Computed values

* La<sub>2</sub>CuSi in Fm-3m, cubic: r2SCAN meta-GGA density 6.115 g/cm³, mean distance to the nearest neighbour 3.194 Å, lattice constant a 7.376 Å, mean distance from the Cu site to its 8 nearest neighbours 3.194 Å
* CsK<sub>2</sub>InCl<sub>6</sub> in R3, rhombohedral: DFT-LDA shear modulus (Hill average) 5.16 GPa, Young's modulus (Hill average) 14.22 GPa, elastic constant C11 30.56 GPa, elastic constant C12 21.14 GPa, elastic constant C13 14.95 GPa
* BaCaZnTe<sub>3</sub> in Cmcm, orthorhombic: r2SCAN meta-GGA hole mass (harmonic mean over directions) 0.393 m_e
* PbZn<sub>3</sub>Te<sub>2</sub>Se<sub>2</sub> in Cmm2, orthorhombic: PET-OMat-S (machine-learned potential) elastic Debye temperature 172.3 K
* XA-type Mn<sub>2</sub>FeAl, lattice parameters set to Mn<sub>2</sub>FeGa values: DFT-LDA (remark: doubtful) density of states within about 0.2 eV of the Fermi level 1.443 states/eV per atom, mean Fermi velocity 1.186 10⁵ m/s, spin polarisation near the Fermi level 67.15 %, largest spin moment on one atom 1.619 μB
* Li<sub>4</sub>AgAu<sub>3</sub>Se<sub>4</sub> in C2/m, monoclinic: SevenNet-l3i5 (machine-learned potential) (remark: without LO-TO splitting) top optical phonon 341 cm⁻¹
* Ca4AsSbO in I4mm, -0.8% biaxial strain in the (100) plane: r²SCAN+D3(BJ) volume 23.5 Å³ per atom
* KIn<sub>4</sub> in I4/mmm, tetragonal: DFT (PBEsol) density of states within about 0.2 eV of the Fermi level 0.294 states/eV per atom, Drude plasma energy (mean over directions) 4.686 eV, Drude plasma energy (in the basal plane) 5.349 eV, Drude plasma energy (along c) 2.941 eV, resistivity times mean free path, ρλ (mean over directions) 22.39 10⁻¹⁶ Ω m², resistivity times mean free path, ρλ (in the basal plane) 17.44 10⁻¹⁶ Ω m²
* Ca<sub>2</sub>Rh<sub>3</sub>Mg in R-3m, rhombohedral: HSE06 hybrid DFT density of states within about 0.2 eV of the Fermi level 0.353 states/eV per atom, shear modulus (Hill average) 36.25 GPa, Young's modulus (Hill average) 96.61 GPa, elastic constant C11 163.4 GPa, elastic constant C12 75.65 GPa, elastic constant C13 56.80 GPa
* As2SSe2 in R-3m, -3% biaxial strain in the (0001) plane: DFT-LDA (remark: without LO-TO splitting) top optical phonon 279 cm⁻¹
* ZrWSe<sub>2</sub>Te<sub>2</sub> in P3m1, trigonal: optB88-vdW (remark: without LO-TO splitting) top optical phonon 257 cm⁻¹
* GaAsO<sub>4</sub> (gallium arsenate) in I-4, tetragonal, lattice parameters set to GaVO<sub>4</sub> values: HSEsol calculated band gap 4.79 eV
* Cs<sub>2</sub>AlH<sub>5</sub> in P4/mmm, tetragonal: SevenNet-0 (machine-learned potential) shear modulus (Hill average) 10.82 GPa, Young's modulus (Hill average) 26.06 GPa, elastic constant C11 25.30 GPa, elastic constant C12 4.46 GPa, elastic constant C13 7.67 GPa, elastic constant C33 49.98 GPa
* monoclinic AgCNS, sheared by +4.5% between the [010] and [100] axes: DFT (PBEsol) mean distance to the nearest neighbour 1.524 Å, shortest distance from Ag to its first shell of neighbours 2.088 Å, longest distance from Ag to its first shell of neighbours 2.113 Å
* CsKPbF<sub>6</sub> in P3m1, trigonal, (0001) biaxial strain, ε = -1%: HSE06 hybrid DFT calculated smallest direct gap 5.678 eV
* Ga<sub>2</sub>GeS in I-42d, tetragonal: GAM (remark: doubtful: the gap is so narrow that the bands may be inverted) mean electron mass 0.03 electron masses